Calculated properties

* ZnHfN2 [Pna21]: r²SCAN ΔEf -1.1 eV atom⁻¹